DFT results

Be3ZnO3Se [#6], ε_[100] = -1.5%, uniaxial | PBEsol | strain energy: 1.175 meV atom⁻¹ | uniaxial tensile stress (negative in compression): -2.211 GPa
ZrTi3Ge4Si4 [#5], ε_[001] = -0.5%, uniaxial | PET-MAD-S 1.6 (machine-learned potential) | strain energy: 0.331 meV atom⁻¹ | uniaxial tensile stress (negative in compression): -1.338 GPa
V2TaTiC4 [#13], ε_biax = +1.5% in the (100) plane, all other strains zero | PET-OMAD-S (machine-learned potential) | strain energy: 8.421 meV atom⁻¹ | average in-plane stress (tensile positive): 9.225 GPa
RbW2O6 [Fm-3m], +1.5% biaxial strain in the (001) plane | SevenNet-l3i5 (machine-learned potential) | strain energy: 8.806 meV atom⁻¹ | average in-plane stress (tensile positive): 6.513 GPa
Ta6MnCoC8 [C2/m], +2% biaxial strain in the (100) plane | MACE-MPA-0 (machine-learned potential) | strain energy: 10.71 meV atom⁻¹ | average in-plane stress (tensile positive): 8.104 GPa
Sr10Ge3Si3 [F222], +3% biaxial strain in the (100) plane | PBEsol | strain energy: 12.32 meV atom⁻¹ | average in-plane stress (tensile positive): 2.013 GPa
MnFeCo2 [P2/m], +2.4% biaxial strain in the (010) plane, other dimensions held | MEAM (force field) | strain energy: 16.57 meV atom⁻¹ | average in-plane stress (tensile positive): 9.128 GPa
Ru4GeSi3 [R3], +2.4% biaxial strain in the (11-20) plane | PBEsol | strain energy: 18.51 meV atom⁻¹ | average in-plane stress (tensile positive): 9.032 GPa